Computed values

Mg2GeO4 in Pbam, (010) surface, 9.0 Å film | PBEsol | E_vac − E_VBM 6.48 eV
CsHg2GaTe4(001) slab in I222, 9.4 Å film | PBEsol | E_vac − E_VBM 5.28 eV
CaC4O4 (calcium squarate) in I41/amd, (110) slab, 9.7 Å film | PBEsol | E_vac − E_VBM 6.82 eV
InGaTe2 in P-3m1, two-dimensional crystal, 1 layer | HISS (remark: doubtful) | E_vac − E_VBM 6.07 eV
HfS2, sheet | vdW-DF2 | E_vac − E_VBM 6.77 eV
Sc2BiSbTe6 in Pm, two-dimensional crystal, 2 layers | r2SCAN+D3(BJ) (remark: doubtful) | E_vac − E_VBM 6.03 eV
CsLi2BiBr6(11-20) slab in R-3, 6.9 Å film | HISS | E_vac − E_VBM 7.76 eV
PbZrO3 (lead zirconium oxide) in P21/c, (110) slab, 8.7 Å film | r2SCAN | E_vac − E_VBM 5.11 eV
ScWN3(001) slab in P21/m, 15.0 Å film | LDA | E_vac − E_VBM 5.69 eV
Li2TeCl6 in P-31m, two-dimensional crystal, 1 layer | rVV10 | E_vac − E_VBM 7.65 eV
Cu2HgSiS3Se(010) slab in Cm, 11.6 Å film | r2SCAN+D3(BJ) | E_vac − E_VBM 5.70 eV
Sc2InN3(010) slab in C2/c, 9.6 Å film | PBEsol | E_vac − E_VBM 4.26 eV
Sr5CaO6(010) slab in C2/m, 5.4 Å film | PBEsol | E_vac − E_VBM 2.77 eV
Sr2AuN(11-20) slab in R-3m, 3.8 Å film | HSE06 | E_vac − E_VBM 3.10 eV
Ra2PbTeO6 in Fm-3m, (110) surface, 9.2 Å film | PBEsol | E_vac − E_VBM 4.85 eV
MgMn2F6 in R-3, (0001) surface, 10.1 Å film | HSE12 | E_vac − E_VBM 8.46 eV
YInSe3(100) slab in P21/m, 20.9 Å film | PBEsol | E_vac − E_VBM 5.51 eV
ScAlCl6 in R3, sheet, 2 layers | r2SCAN+D3(BJ) | E_vac − E_VBM 8.38 eV
SrSO3 in P21/m, (010) surface, 7.9 Å film | LDA | E_vac − E_VBM 5.90 eV
AgCoF4(010) slab in Cmmm, 7.2 Å film | HSE06 (remark: not the ground state) | E_vac − E_VBM 8.74 eV
SrScAgTe3(001) slab in P21/m, 9.5 Å film | AM05 | E_vac − E_VBM 4.97 eV
tetragonal barium dioxide(100) slab, 3.8 Å film | r2SCAN | E_vac − E_VBM 4.21 eV
Pb4SnSSe4(11-20) slab in R3m, 8.5 Å film | rev-vdW-DF2 | E_vac − E_VBM 4.69 eV
Ga2Ti2O7(010) slab in P21/c, 14.7 Å film | GAM | E_vac − E_VBM 7.20 eV